DFT results

According to r2SCAN+rVV10, As17Ge10Se73 glass (remark: a learned potential made the glass) has a mean Born effective charge (BEC) on arsenic atoms of 1.71 e, a mean Born effective charge (BEC) on germanium atoms of 2.44 e and a mean Born effective charge (BEC) on selenium atoms of -0.73 e.
At the r2SCAN+rVV10 level, amorphous In54Sn32Ga14 oxide (remark: a learned potential made the glass) shows a mean Born effective charge (BEC) on gallium atoms of 3.00 e, a mean Born effective charge (BEC) on indium atoms of 3.32 e, a mean Born effective charge (BEC) on oxygen atoms of -2.12 e and a mean Born effective charge (BEC) on tin atoms of 4.03 e.
At the r2SCAN+rVV10 level, Sb41Se59 glass (remark: a learned potential made the glass) shows a mean Born effective charge (BEC) on antimony atoms of 3.04 e and a mean Born effective charge (BEC) on selenium atoms of -2.13 e.
At the HSE06 level, Ir on La's site in amorphous La2O3 (mean over sites) (remark: this method failed its lab check; a learned potential made the glass) shows a defect U_eff, charge state +1 of 0.09 eV, a defect U_eff, charge state 0 of 0.54 eV and a defect U_eff, charge state -1 of 0.72 eV.
According to r2SCAN+rVV10, amorphous Al72La28 oxide (remark: a learned potential made the glass) has a harmonic cV at 500 K of 0.652 kJ/(kg K) and a harmonic cV at 600 K of 0.681 kJ/(kg K).
At the r2SCAN with HSE06's shift level, amorphous Ge43Si27Te30 (remark: a learned potential made the glass; this method failed a lab check: Tauc gap, between like materials) shows a calculated Tauc bandgap Eg of 0.619 eV.
According to HSE06, a Bi substitutional on Si (Bi_Si) in Si0.4N0.4O0.2 glass (averaged over sites) (remark: this method failed its lab check in oxides; a learned potential made the glass) has an ε(0/+) − Ev of 1.29 eV, a donor ionization energy (0/+) of 3.39 eV, an acceptor ionization energy (−/0) of 1.05 eV, an Ec − ε(−/0) of 3.64 eV, an ε(2−/−) − Ev of 4.12 eV and an Ec − ε(2−/−) of 0.57 eV.
At the r2SCAN with HSE06's shift level, Ga26Se9Te65 glass (remark: a learned potential made the glass; this method failed a lab check: Tauc gap, between like materials) shows a calculated Tauc bandgap Eg of 0.780 eV.
According to r2SCAN+rVV10, In0.6Zn0.27Ga0.13O1.365 glass (remark: a learned potential made the glass; this method failed its lab check; its conductivities tend to be low) has a κ at 300 K in the Allen-Feldman model of 0.773 W/m·K and a Dth at 300 K of 0.304 mm²/s.
At the r2SCAN+rVV10 level, amorphous Al60Si40 oxide (remark: a learned potential made the glass) shows a mass density (ρ) of 2.761 g/cm3, a Young's modulus of 109.226 GPa, a mean coordination of the cations of 4.305, a mean bond length ⟨d⟩ of 1.737 Å and an energy of formation of -3.069 eV atom⁻¹.
According to r2SCAN+rVV10, amorphous Sb38Ge29Se33 (remark: a learned potential made the glass) has a harmonic cV at 500 K of 0.263 kJ/(kg K) and a harmonic cV at 600 K of 0.264 kJ/(kg K).
According to r2SCAN+rVV10, As37Ge24Se39 glass (remark: a learned potential made the glass) has a mass density (ρ) of 4.57 g/cm3.